crystal	space group	system	functional	result
Fe4Ni	No. 69	ε_biax = -1% in the (001) plane	EAM (force field)	strain energy E_s 2.676 meV atom⁻¹; average of the two in-plane principal stresses (tension taken as positive) -3.771 GPa
KCuVN2	No. 115	uniaxial [110] strain of +1%	SevenNet-0 (machine-learned potential)	strain energy E_s 0.610 meV atom⁻¹; uniaxial stress (+ tensile, − compressive) 1.289 GPa
monoclinic HfO2	P21/c	-3% uniaxial strain along [100]	DFT-PBE	strain energy E_s 7.676 meV atom⁻¹; uniaxial stress (+ tensile, − compressive) -6.515 GPa
MgSnO3	R32	-2.4% uniaxial strain along [11-20]	rigid-ion Morse (force field)	strain energy E_s 3.972 meV atom⁻¹; uniaxial stress (+ tensile, − compressive) -4.599 GPa
ordered GaAs0.8Sb0.2	No. 44	ε_biax = +0.5% in the (010) plane	DFT-PBEsol	strain energy E_s 0.425 meV atom⁻¹; average of the two in-plane principal stresses (tension taken as positive) 0.683 GPa
TiTaSiGe	No. 25	ε_biax = -0.8% in the (010) plane	PET-OMAD-S (machine-learned potential)	strain energy E_s 0.762 meV atom⁻¹; average of the two in-plane principal stresses (tension taken as positive) -1.036 GPa
InAl2As3	No. 21	uniaxial [010] strain of -0.8%	DFT-PBEsol	strain energy E_s 0.325 meV atom⁻¹; uniaxial stress (+ tensile, − compressive) -0.490 GPa
Si5GeN8	Pm	+3% uniaxial strain along [100]	DFT-PBEsol	strain energy E_s 7.752 meV atom⁻¹; uniaxial stress (+ tensile, − compressive) 8.224 GPa